DFT results

CCHCHCHC adsorbed on Ru(0001) precovered with 9.8 O per nm², 1.02 nm² cell by rev-vdW-DF2 -> smallest bond length between C of the adsorbate and Ru of the surface 1.98 Å, longest C-C bond length in the adsorbate 1.41 Å, max. C-H bond length (adsorbate) 1.10 Å